Task: estimate the BEEF-vdW result for an arsenic dopant on a selenium site in Sn$_4$SeTe$_3$ (Cmmm) (1 in 4) (remark: doubtful).
Answer: energy of substitution 1.06 eV

Task: estimate the PET-OMat-S (machine-learned potential) result for neutral nitrogen at an interstitial site in Mn$_2$CoGe (P4/mmm) (32-atom cell, from the pure elements).
Answer: formation energy -0.59 eV

Task: estimate the DD-RSH-CAM result for a neutral Ti vacancy (site 1 of 2) in HfTi2O6 (Cm) (36-atom cell).
Answer: calculated HOMO-LUMO gap 2.808 eV, net spin magnetic moment per cell 4 Bohr magnetons and maximum site-projected spin moment 0.860 Bohr magnetons

Task: estimate the PBEsol result for a neutral missing zinc atom in CdZnO$_2$ (I$\bar{4}$2d) (32-atom cell, from the pure elements).
Answer: formation energy 5.84 eV

Q: What does OFR2 give for a neutral missing silicon atom in YAuSi (P6$_3$/mmc) (24-atom cell, from the pure elements) (remark: doubtful: it includes the strain energy of another functional's geometry)?
A: The formation energy is 2.10 eV.

Task: estimate the HISS result for TaRuRhGa (I$\bar{4}$m2).
Answer: average DOS within approximately ±0.2 eV of the Fermi level 0.207 states/eV per atom and mean magnitude of the group velocity on the Fermi surface 8.340 10⁵ m/s

Task: estimate the SevenNet-0+D3(BJ) (machine-learned potential) result for a ruthenium dopant on a bismuth site in SrBi$_2$O$_6$ (P$\bar{3}$1m) (1 in 6).
Answer: energy of substitution 0.07 eV

Q: What does HSE06 give for a (11$\bar{2}$0)-oriented CdSnS$_2$ surface (P6$_3$mc) (9.9 Å film)?
A: The calculated energy band gap is 2.16 eV.